First-principles data

hybrid DFT (HSE06) run on Au3CuO6 (P1) finished: calculated E_g = 1.87 eV
DFT (r2SCAN) run on Sr3FeVReO9 (P63mc) finished: calculated E_g = 0.00 eV
DD-r2SCANH with spin-orbit coupling run on HfTe2O8 (P21) finished: calculated E_g = 3.93 eV
DFT (r2SCAN) run on PdTiSi (Pnma) finished: calculated E_g = 0.00 eV
r2SCANh run on CuAgSiTe3 (Cc) finished: calculated E_g = 0.95 eV
hybrid DFT (HSE06) run on InRbAs4 (C2) finished: calculated E_g = 1.76 eV
hybrid DFT (HSE06) run on YN (P63/mmc) finished: calculated E_g = 1.32 eV [observed: YN (Fm-3m): band gap = 1.5 eV]
hybrid DFT (HSE06) run on GeNbCl6F2 (C2/m) finished: calculated E_g = 3.08 eV
hybrid DFT (HSE06) run on potassium iron disulfide (KFeS2) (Pbca) finished: calculated E_g = 2.58 eV [observed: KFeS2 (C2/c): band gap = 0.35 eV]
hybrid DFT (HSE06) run on Be2PN3 (Cmc21) finished: calculated E_g = 6.34 eV
r2SCAN+rVV10 run on Bi2SrLi2Na2 (R-3m) finished: calculated E_g = 0.87 eV
DD-RSH-CAM run on magnesium metasilicate post-perovskite finished: calculated E_g = 8.86 eV [observed: MgSiO3 (enstatite, Pbca): band gap = 8.8 eV (300 K, normal-incidence specular reflectance)]
an optimally tuned hybrid with spin-orbit coupling run on KNaCuAsO4 (I-4) finished: calculated E_g = 3.74 eV
hybrid DFT (HSE06) run on VScSr2O6 (Fm-3m) finished: calculated E_g = 2.68 eV
DFT (r2SCAN) run on Zr4GaN3 (P63/mmc) finished: calculated E_g = 0.00 eV
hybrid DFT (HSE06) run on BeGeP2 (Pmma) finished: calculated E_g = 0.20 eV
DD-r2SCANH run on boron monophosphide (BP) (P63mc) finished: calculated E_g = 2.12 eV [observed: BP (adamantine, F-43m): band gap = 2.0 eV (300 K)]
DFT (r2SCAN) run on LiLa2Lu5Pd4 (P4/mmm) finished: calculated E_g = 0.00 eV
hybrid DFT (HSE06) run on niobium oxide trifluoride (NbOF3) (P212121) finished: calculated E_g = 5.41 eV
hybrid DFT (HSE06) run on alpha-PbO2-type magnesium difluoride finished: calculated E_g = 9.58 eV [observed: MgF2 (P42/mnm): band gap = 12.2 eV]
hybrid DFT (HSE06) run on GaZnSbTe (Pmc21) finished: calculated E_g = 0.73 eV
DFT (r2SCAN) run on Ti4LiO5 (I4/m) finished: calculated E_g = 0.00 eV
hybrid DFT (HSE06) run on Ba3CaCe3ThAs8 (R-3m) finished: calculated E_g = 0.88 eV
DFT (r2SCAN) run on TbCoIn5 (P4/mmm) (remark: 4f levels left out) finished: calculated E_g = 0.00 eV
hybrid DFT (HSE06) run on Cd2SnSiAs4 (I-4) finished: calculated E_g = 0.92 eV
hybrid DFT (HSE06) run on LaPr(BO3)2 (P21/m) (remark: 4f levels left out) finished: calculated E_g = 6.09 eV
r2SCAN+rVV10 run on BaTeF6 (P21/c) finished: calculated E_g = 5.61 eV
hybrid DFT (HSE06) run on TaAlMg2N4 (Pmn21) finished: calculated E_g = 4.67 eV
hybrid DFT (HSE06) run on AlY2TeSeBr3Cl2 (P-1) finished: calculated E_g = 3.58 eV
hybrid DFT (HSE06) run on Si2Te3 (R3) finished: calculated E_g = 2.50 eV [observed: Si2Te3 (hexagonal, P-31c): band gap = 1.89 eV]
DFT (r2SCAN) run on AgCu3Pd2O6 (Pmna) finished: calculated E_g = 0.10 eV
hybrid DFT (HSE06) run on Mg2GeS4 (Fd-3m) finished: calculated E_g = 1.27 eV